Calculated properties

PET-MAD-S 1.6 (machine-learned potential) run on Ti2ZnGa5 (Cmmm, no. 65) finished: lowest optical phonon at the zone centre (negative if imaginary) = 53.56 cm⁻¹
HSE06 hybrid DFT run on MgZrAuAg (F-43m) finished: elastic constant C44 = 59.91 GPa, Poisson's ratio (Hill average) = 0.337, longitudinal speed of sound in a polycrystal = 4.214 km/s, transverse speed of sound in a polycrystal = 2.091 km/s, elastic Debye temperature = 262.8 K